With DFT (r2SCAN), we obtain for Pt2AuGa2 (P4/mbm) a resistivity–mean free path product along the worst axis of 20.4 ×10⁻¹⁶ Ω m².

Calculations on Na2Pb3CeSe6 (C2/m) with r²SCAN+rVV10 yield a 4p-projected electron count per Se site in the occupied bands of 4.7 and a centroid of the occupied Se 4p PDOS (E_VBM = 0) of -1.90 eV.

Calculations on La2AuGaSe5 (Cmc2_1) with r²SCAN+rVV10 yield a 5d-projected electron count per La site in the occupied bands of 1.8, a 4f-projected electron count per La site in the occupied bands of 0.2, a centroid of the occupied La 4f PDOS (E_VBM = 0) of -1.58 eV, a 5d-projected electron count per Au site in the occupied bands of 9.6, a centroid of the occupied Au 5d PDOS (E_VBM = 0) of -3.73 eV and a 4s-projected electron count per Ga site in the occupied bands of 1.1.

Calculations on Cs3ScU2Se6 (C2/m) with r²SCAN+rVV10 yield a Sc atomic magnetic moment μ(Sc) of 0.10 μ_B and a U atomic magnetic moment μ(U) of 2.64 μ_B.

With r²SCAN+rVV10, we obtain for NaAgCeCl6 (P-31c) a formation energy of -1.90 eV/atom.

Calculations on Mg3Al11 (Immm) with DFT (r2SCAN) yield a shortest Al–Al bond length of 2.65 Å and a shortest Mg–Al distance of 2.90 Å.

With r²SCAN+rVV10, we obtain for FrGaS2 (C2/c) a shortest Ga–S distance of 2.28 Å and a shortest Fr–S distance of 3.69 Å.

Calculations on FeCoIr2 (I-4m2) with DFT (r2SCAN) yield an imaginary part of the interband dielectric function at 3 eV of 22 and an imaginary part of the interband dielectric function at 5 eV of 6.9.